Calculated properties

formula	symmetry	functional	remark	heat of formation [eV atom⁻¹]
Cs4Cl3Br	I4/mmm	MACE-MPA-0 (machine-learned potential)	-	-2.03
rhombohedral Co2NiCu	#160	HSE06 hybrid DFT	doubtful: it includes the strain energy of another functional's geometry	0.05
tetragonal IrNiCuAl2Ga	#107	SevenNet-0 (machine-learned potential)	doubtful: it relaxed to a cell whose proportions differ from the given one's by over 8%	-0.49
MoPt5	Cmmm	TM	doubtful: it includes the strain energy of another functional's geometry	-0.19
tetragonal SrPd4Si2	#136	DFT (PBEsol)	-	-0.75
tetragonal Ti3MoNi2	#123	HSE06 hybrid DFT	doubtful: it includes the strain energy of another functional's geometry	-0.25
orthorhombic Y8TeSeS6	#71	BEEF-vdW	-	-1.90
Nb2ReWSe8	Cm	r2SCAN-L	doubtful: it includes the strain energy of another functional's geometry	-0.74
monoclinic Si2SO3	#5	HSE06 hybrid DFT	-	-2.34
monoclinic Sc8C2O	#12	DFT (PBEsol)	-	-0.80
MoNi9Al2	P4/mmm	HSE06 hybrid DFT	-	-0.25
orthorhombic Ca3SO5	#44	RPA@r2SCAN	-	-2.10
tetragonal Co2PdAl3	#123	HSE06 hybrid DFT	doubtful: it includes the strain energy of another functional's geometry	-0.62
triclinic Au3Te6Br2Cl	#1	rVV10	-	-0.29
Nb5S4	I4/m	PET-MAD-S 1.6 (machine-learned potential)	-	-1.03
Ca4Pt3Ag	R-3m	r2SCAN+SOC	doubtful: it includes the strain energy of another functional's geometry	-0.75